DFT results

According to r2SCAN+rVV10, P substituting for O (site 2 of 4) in KB2TaO6 [#31] (1/24 substitution) has a total spin magnetic moment of the cell of 1 μ_B and a maximum site-projected spin moment of 0.507 μ_B.
According to HSE12s, a neutral Se-on-Mo antisite (site 1 of 3) in NbMo3S4Se4 [Pmm2] (24-atom cell) has an electronic density of states near the Fermi level (within about 0.4 eV) of 0.356 states/eV per atom.
At the SevenNet-0 (machine-learned potential) level, Ru substituting for Al in delafossite CuAlO2 [R-3m] (1 in 7) shows a ΔE_sub of 6.46 eV.
According to HISS+SOC, the (100) surface plane of Nb-Au compound Nb2Au [#129] (8.4 Å thick layer) (remark: doubtful: it includes the strain energy of another functional's geometry) has an E_surf of 2.38 J m⁻².
At the PBEsol+DMFT level, the (100) surface of BaDy2NiO5 [Immm] (3.7 Å film) shows a max. long-lived d moment (PM state) of 1.869 μ_B and a maximum equal-time d-shell moment of 1.911 μ_B.
According to PBEsol+DMFT, H4Mn2P2SO9 [P1] (middle pair) (remark: not the ground state) has a max. long-lived d moment (PM state) of 3.938 μ_B and a maximum equal-time d-shell moment of 4.027 μ_B.
According to HSE06+D3, a two-dimensional structure of TiHfS2Se2 [#6] (2L) has a calculated lowest direct bandgap of 0.700 eV.
According to r2SCAN, Ca substituting for Ba in Ba3GeO5 [P-43m] (1 in 12) has a unit-cell edge length a of 5.508 Å, an average bond length at the dopant site (6 nearest neighbors) of 2.455 Å and a ΔV/V (per-atom volumes) of -3.314 %.
At the r2SCAN level, the (100) surface plane of W-Rh compound WRh3 [#139] (7.6 Å thick layer) shows an electronic density of states near the Fermi level (within about 0.2 eV) of 0.963 states/eV per atom.
At the r2SCAN+rVV10 level, a neutral Ti antisite on the Mo site (next to 5 S and 1 Se) in MoTiS2Se2 [#6] (24-atom supercell) (remark: doubtful: the average over energy may be far from the value at the Fermi level itself, and can even change the other way) shows an electronic density of states near the Fermi level (within about 0.4 eV) of 0.348 states/eV per atom.
According to HISS, Cd substituting for Ga in copper gallium germanide (CuGaGe) [#216] (1/8 substitution) has an electronic density of states near the Fermi level (within about 0.4 eV) of 0.285 states/eV per atom.
At the HSE06 level, the (001) surface plane of Y-Ni-Al compound YNiAl3 [#62] (10.6 Å thick layer) shows an electron work function of 2.91 eV.
At the PBEsol level, Sb substituting for Sn in TlSnGaF6 [P3] (1 in 6) shows a ΔE_sub of 3.00 eV.
At the r2SCAN level, the La-Ni-Sn compound La2Ni2Sn [#127] shows an electronic density of states near the Fermi level (within about 0.2 eV) of 0.680 states/eV per atom.
According to r2SCAN, the (110) surface plane of Hf-Rh-Cu-Zn compound HfRhCuZn [#216] (4.4 Å thick layer) has an electron work function of 4.00 eV.
At the PBEsol+DMFT level, a neutral vacant C site (site 1 of 4) in hafnium niobium carbide (Hf6NbC7) [#166] (42-atom supercell) shows a max. long-lived d moment (PM state) of 0.090 μ_B and a maximum equal-time d-shell moment of 1.659 μ_B.